PBEsol gives W substituting for Al at the Σ3 (111)[1-10] symmetric tilt grain boundary in CsCl-type RuAl (one solute atom per 0.62 nm²) (remark: not checked against measurements) an energy change on moving the solute from a substitutional site in bulk RuAl to the most stable segregation site of 0.61 eV.

r²SCAN gives Ru-site Cl at the commensurate RuAl(110)/TiN(111) heterointerface, N-terminated on the TiN side (substituting on the most open Ru site, one solute atom per 1.64 nm², matched at 13:21 surface cells, rotated by 11.3°, TiN strained by 1.7% and -1.2%) (remark: not checked against measurements; an idealized interface, with no sites tried inside the TiN) a segregation energy relative to a substitutional site in bulk RuAl (negative = favorable segregation) of -0.18 eV.

r²SCAN predicts that Mn substituting for Al at the metastable form of the coincidence interface of RuAl(110) with O-terminated α-quartz SiO2(0001) (one solute atom per 1.26 nm², matched at 10:6 surface cells, rotated by 0°, SiO2 strained by 1.1% and -1%) (remark: not checked against measurements; an idealized interface, with no sites tried inside the SiO2; the partner has distorted; the clean interface may be only metastable; the host has moments that may be an artifact; the interface was relaxed in a higher electronic state) has an energy change on moving the solute from a substitutional site in bulk RuAl to the most stable segregation site of 0.08 eV.